First-principles data

Within HSE06, H at an interstitial site in monoclinic Ge3 Na2 P3 [C2/m] is found to have a transition level above valence band (+1/-1) of 1.40 eV and a transition level below conduction band (+1/-1) of 0.33 eV.
tetragonal Ir1 Si1 Zr4 [P4/mcc] was studied in r2SCAN, where its quadrupole coupling size (Ir) equals 579 MHz and its highest NQR line (Ir) equals 289 MHz.
Within r2SCAN+rVV10, Ba10Bi3Sb3 [P-62m] is found to have a nearest neighbours (Ba–Bi) of 3.48 Å and a nearest neighbours (Ba–Sb) of 3.48 Å.
Within HSE06, Se on the Si site in N0.5714Si0.4286 glass (remark: this method failed its lab check in oxides; a learned potential made the glass; the carrier often lies away from the defect) is found to have a standard deviation over sites of the transition level above valence band (+2/0) of 0.34 eV.
hexagonal Al2 Au1 Cu1 O4 [P-6m2] was studied in r2SCAN+SOC (remark: The undoped crystal's own electrons and holes change the coefficient by 10 μV/K or more up to 10¹⁸ per cm³ at 900 K, and the second set's often at heavier doping and lower temperature too. Those values hang on the gap, and on giving electrons and holes the same relaxation time. r2SCAN usually makes a gap too narrow. HSE06 gives these bands a gap of 2.11 eV), where its undoped Seebeck coefficient (a, 600 K) equals 652 μV/K and its undoped Seebeck coefficient (c, 600 K) equals -1145 μV/K.
Recoil-free γ-ray resonance absorption by gold-197 in cubic Au3 Mn1 Te4 [P-43m] was studied in r2SCAN+rVV10, where its quadrupole splitting (Au) equals -0.29 mm/s, its field gradient Vzz (Au) equals -2.73 ×10²¹ V/m² and its field gradient's asymmetry (Au) equals 0.00.
Within r2SCAN+SOC, β-MnO2 [P42/mnm] is found to have a magnetic anisotropy constant of -0.015 MJ/m³ and a magnetic anisotropy energy of -0.0026 meV per magnetic atom.
Antisite Bi on the Lu sublattice in rhombohedral Bi3 Lu1 O6 [R-3] (3a site, fractional coordinates 0, 0, 0, growth limit where the defect forms most readily) was studied in r2SCAN with HSE06 band edges (remark: further charges may be stable), where its formation energy with Fermi level in mid gap equals 0.47 eV.
HfCo8Zn3 [P3m1] was studied in r2SCAN+SOC, where its magnetic anisotropy constant equals 0.93 MJ/m³, its magnetic anisotropy energy equals 0.11 meV per magnetic atom, its magnetic anisotropy field equals 2.4 T, its magnetic hardness parameter equals 1.12 and its bound on the energy product equals 186 kJ/m³.
Within r2SCAN+SOC, hole-type charge carriers in monoclinic Be2 O5 Sr3 [P21/c] is found to have a highest power factor over relaxation time (600 K) of 15 ×10¹⁰ W/(m K² s) and a highest power factor over relaxation time (900 K) of 15 ×10¹⁰ W/(m K² s).
hexagonal Co2 In1 Zr1 [P63/mmc] was studied in r2SCAN+SOC, where its magnetic anisotropy constant equals 0.32 MJ/m³ and its magnetic anisotropy energy equals 0.065 meV per magnetic atom.
tetragonal F6 K2 Na1 Ni1 [I4/mmm] was studied in r2SCAN+U, where its nearest neighbours (Ni–F) equals 1.81 Å, its nearest neighbours (Na–F) equals 2.20 Å and its nearest neighbours (K–F) equals 2.85 Å.
Within HSE06+SOC, tetragonal Al2 Ba1 Te4 [P4/nbm] is found to have a undoped carriers of each sign (900 K) of 1.7e+14 per cm³.
Within r2SCAN with HSE06 band edges, a vacant Zn site in trirutile ZnTa2O6 is found to have a unpaired electrons (charge +2) of 2.
monoclinic Cd2 Cu1 Ga1 S4 [Cm] was studied in r2SCAN, where its rms displacement at 298 K (Cu, a) equals 0.146 Å, its rms displacement at 298 K (Cu, b) equals 0.136 Å, its rms displacement at 298 K (Cu, c) equals 0.164 Å, its rms displacement at 298 K (Cd, a) equals 0.127 Å, its rms displacement at 298 K (Cd, b) equals 0.133 Å and its rms displacement at 298 K (Cd, c) equals 0.136 Å.
A neutral vacant Mg site in diopside (CaMgSi2O6) (μ_Mg at the Mg-rich limit) was studied in r2SCAN, where its unrelaxed formation energy equals 11.64 eV.
orthorhombic Mg1 Mo1 O6 Te1 [P21212] was studied in r2SCAN+rVV10, where its rms displacement along one axis at 298 K (Mg) equals 0.085 Å, its rms displacement along one axis at 298 K (Mo) equals 0.082 Å, its rms displacement along one axis at 298 K (Te) equals 0.072 Å and its rms displacement along one axis at 298 K (O) equals 0.102 Å.
The 197Au Mössbauer spectrum of CsAuSeS2 [C2/c] was studied in r2SCAN+rVV10, where its quadrupole splitting (Au) equals -5.85 mm/s, its field gradient Vzz (Au) equals -55.0 ×10²¹ V/m² and its field gradient's asymmetry (Au) equals 0.12.
The 197Au Mössbauer spectrum of NpAu2Si2 [I4/mmm] was studied in r2SCAN, where its quadrupole splitting (Au) equals -1.44 mm/s, its field gradient Vzz (Au) equals -13.5 ×10²¹ V/m² and its field gradient's asymmetry (Au) equals 0.09.
Co2GaAl [Fm-3m] was studied in r2SCAN+SOC, where its orbital moments (spins along c, Co) equals 0.026 μB and its orbital moments (spins along a, Co) equals 0.034 μB.
monoclinic O3 Tb1 V1 [P21/c] was studied in r2SCAN+U, where its net moment without 4f moments equals 0.00 μB per formula unit.
hexagonal Cr3 Ge2 Hf1 [P63/mmc] was studied in r2SCAN+SOC, where its orbital moments (spins along c, Hf) equals -0.024 μB, its orbital moments (spins along c, Ge) equals -0.002 μB, its orbital moments (spins along a, Hf) equals -0.021 μB and its orbital moments (spins along a, Ge) equals -0.001 μB.
tetragonal Fe6 Ge1 Ir1 [P4/mmm] was studied in r2SCAN, where its field gradient Vzz (Ir) equals -4.48 ×10²¹ V/m², its field gradient's asymmetry (Ir) equals 0.00, its quadrupole coupling size (Ir) equals 88.4 MHz and its highest NQR line (Ir) equals 44.2 MHz.
Within r2SCAN, monoclinic Ba6 P1 Sn2 [P21/c] is found to have an electron mass (at 6° from the normal to the ab plane) of 0.87 m_e, an electron mass (along b) of 1.2 m_e and an electron mass (at 6° from a) of 4.7 m_e.
Recoil-free γ-ray resonance absorption by gold-197 in orthorhombic Au1 Nb2 W1 [Cmmm] was studied in r2SCAN, where its quadrupole splitting (Au) equals 1.70 mm/s, its field gradient Vzz (Au) equals 14.4 ×10²¹ V/m² and its field gradient's asymmetry (Au) equals 0.83.
NaMn5S8 [P1] was studied in r2SCAN, where its hole mass (at 6° from a) equals 0.96 m_e, its hole mass (at 11° from [01−1]) equals 6.5 m_e and its hole mass (at 15° from [011]) equals 8.8 m_e.
The 197Au Mössbauer spectrum of Sr2Rh3AuBi4 [P-4m2] was studied in r2SCAN+rVV10, where its quadrupole splitting (Au) equals 0.40 mm/s, its field gradient Vzz (Au) equals 3.75 ×10²¹ V/m² and its field gradient's asymmetry (Au) equals 0.00.
Nb on the Hf site in triclinic Hf7 O16 Zr1 [P-1] (2i site at (0.33, 0.09, 0.97), under the growth conditions most favorable for the defect) was studied in r2SCAN with HSE06 band edges, where its formation energy with Fermi level at valence band top (charge +1) equals -3.40 eV, its formation energy with Fermi level at valence band top (charge 0) equals 0.47 eV and its formation energy with Fermi level at valence band top (charge -1) equals 4.88 eV.
Holes in Sn2Sb2Te4S [P-3m1] was studied in r2SCAN+SOC (remark: The undoped crystal's own electrons and holes change the coefficient by 10 μV/K or more up to 10¹⁸ per cm³ at 300 K, up to 10¹⁹ at 600 K and up to 10²⁰ at 900 K, and the second set's often at heavier doping and lower temperature too. Those values hang on the gap, and on giving electrons and holes the same relaxation time. r2SCAN usually makes a gap too narrow. HSE06 gives these bands a gap of 0.11 eV), where its highest power factor over relaxation time (300 K) equals 20 ×10¹⁰ W/(m K² s), its highest power factor over relaxation time (600 K) equals 58 ×10¹⁰ W/(m K² s) and its highest power factor over relaxation time (900 K) equals 84 ×10¹⁰ W/(m K² s).
Within r2SCAN, recoil-free γ-ray resonance absorption by gold-197 in tetragonal Au1 Pt4 Sc5 [P4/mmm] is found to have a quadrupole splitting (Au) of 0.54 mm/s, a field gradient Vzz (Au) of 5.12 ×10²¹ V/m² and a field gradient's asymmetry (Au) of 0.00.
Within r2SCAN+U, cubic Bi1 Cu1 F6 [Fm-3m] is found to have an electrons per atom (filled shells, F 2p) of 5.6 and a band centre from the valence band top (filled shells, F 2p) of -3.05 eV.
Recoil-free γ-ray resonance absorption by iridium-193 in tetragonal B1 Ga2 Ir2 Sr1 [P4/mmm] was studied in r2SCAN, where its quadrupole splitting (Ir) equals 3.37 mm/s, its field gradient Vzz (Ir) equals 21.8 ×10²¹ V/m² and its field gradient's asymmetry (Ir) equals 0.05.